Within r2SCAN meta-GGA, PbGeO4 (Pnc2) (remark: without LO-TO splitting) is found to have a highest optical phonon frequency at Γ of 723 cm-1.
Within MACE-MPA-0 (machine-learned potential), BaBeGeO4 (Cm) (remark: without LO-TO splitting) is found to have a highest optical phonon frequency at Γ of 825 cm-1.
Ir4P4Te3S (R3) (+3% biaxial strain in the (0001) plane, other dimensions held) was studied in MACE-MPA-0 (machine-learned potential) (remark: without LO-TO splitting), where its highest optical phonon frequency at Γ equals 343 cm-1.
Within HSE06 hybrid DFT, AuGa (P6_3/mmc) (on the lattice of AuSn) (remark: without LO-TO splitting) is found to have a highest optical phonon frequency at Γ of 139 cm-1.
Ga2Al3PSb4 (R3m) (+4.5% shear strain between [0001] and [11-20]) was studied in DFT (PBEsol) (remark: without LO-TO splitting), where its highest optical phonon frequency at Γ equals 411 cm-1.
Within DFT (PBEsol), SrCaPb2O6 (Pmc2_1) (remark: without LO-TO splitting) is found to have a highest optical phonon frequency at Γ of 576 cm-1.
BaMgPF (P4/nmm) was studied in PET-OMAD-S (machine-learned potential) (remark: without LO-TO splitting), where its highest optical phonon frequency at Γ equals 361 cm-1.
Within SevenNet-l3i5 (machine-learned potential), Ti2CuSn (P4/mmm) (remark: without LO-TO splitting) is found to have a highest optical phonon frequency at Γ of 250 cm-1.
Within r2SCAN meta-GGA, SrZn2GaSi (I4mm) (+2.4% uniaxial strain along [100]) (remark: without LO-TO splitting) is found to have a highest optical phonon frequency at Γ of 312 cm-1.
FeSi-type RuSi (P2_13) (-3% biaxial strain in the (111) plane) was studied in GAM (remark: without LO-TO splitting), where its highest optical phonon frequency at Γ equals 511 cm-1.
Within r2SCAN meta-GGA, Al2B2AsBi3 (C2) (on the lattice of Ga2B2AsBi3) (remark: without LO-TO splitting) is found to have a highest optical phonon frequency at Γ of 545 cm-1.
Ga6AlAsSb6 (Imm2) (+0.5% uniaxial strain along [100]) was studied in r2SCAN meta-GGA (remark: without LO-TO splitting), where its highest optical phonon frequency at Γ equals 325 cm-1.